| compound | symmetry | system | method | remark | formation energy [eV] |
|---|---|---|---|---|---|
| AlCoSi | P2_1/m | neutral Si_{Co} center, relative to the pure elements, supercell of 36 atoms | PET-OMat-S (machine-learned potential) | - | 2.3 |
| Cd6SSeTe4 | P3m1 | neutral V_{Cd} center (site 6 of 6), relative to the pure elements, supercell of 36 atoms | N12 | doubtful: it includes the strain energy of another functional's geometry | 3.0 |
| IrCo5Al2 | Amm2 | neutral Ir vacancy, 32-atom cell, from the pure elements | vdW-DF2 | doubtful: it includes the strain energy of another functional's geometry | 0.6 |
| NiP2Si | P-4m2 | neutral V_{Si} center, relative to the pure elements, supercell of 32 atoms | r2SCAN+rVV10 | - | 3.1 |
| H2HfTe | R3m | neutral V_{H} center (site 1 of 2), relative to the pure elements, supercell of 64 atoms | PBEsol | - | 0.4 |
| HfTaNbN3 | P3m1 | neutral O interstitial, 48-atom cell, from the pure elements | r²SCAN | doubtful | 0.6 |
| Nb3Br8 (triniobium octabromide) | - | neutral V_{Nb} center in a sheet, 33-atom supercell, Br-rich conditions | PET-OMat-S (machine-learned potential) | - | -2.2 |
| HfZrCS | P-3m1 | neutral S-on-C antisite (next to 6 Zr), 32-atom cell, from the pure elements | r²SCAN | - | 0.4 |
| As2CoHfY | P6_3mc | neutral As_{Hf} center, relative to the pure elements, supercell of 30 atoms | vdW-DF2 | - | 2.6 |
| S2Se4Zr3 | - | neutral V_{Zr} center (next to 4 S and 2 Se) in a sheet, relative to the pure elements, supercell of 27 atoms | r2SCAN+rVV10 | - | 7.3 |
| In2NAs | Pmc21 | neutral In vacancy (site 1 of 2), 32-atom cell, from the pure elements | PET-MAD-S 1.6 (machine-learned potential) | - | 3.8 |
| AlPtZn2 | P6_3/mmc | neutral Al_{Zn} center, relative to the pure elements, supercell of 32 atoms | HSE06 | doubtful: it includes the strain energy of another functional's geometry | -0.6 |
| Ca2Ge4PdPt3 | P-4m2 | neutral V_{Ca} center, relative to the pure elements, supercell of 30 atoms | r²SCAN | doubtful | 3.6 |
| Mg14InBi | P4/mmm | neutral In-on-Mg antisite (site 3 of 5), 32-atom cell, from the pure elements | r²SCAN | - | 0.0 |
| Ag2Au5Zn5 | C2/m | neutral V_{Au} center (next to 2 Ag, 3 Au and 7 Zn), relative to the pure elements, supercell of 36 atoms | r2SCAN+D4 | - | 1.0 |
| PdSb3Zr2 | P-4m2 | neutral Zr_{Sb} center (5-fold site), relative to the pure elements, supercell of 24 atoms | HSE06 | doubtful: it includes the strain energy of another functional's geometry | 2.4 |